Simulation summary

## RhCo3 (space group P-6m2)
DFT-PBEsol results
atomic volume: 11.3 A^3/atom

## TiNb (space group Pmmn)
DFT-r2SCAN results
atomic volume: 17.9 A^3/atom